Calculated properties

At the r²SCAN level, ErFe2Si2 (I4/mmm) (remark: doubtful: it includes the strain energy of another functional's geometry) shows a formation enthalpy of -0.58 eV/atom.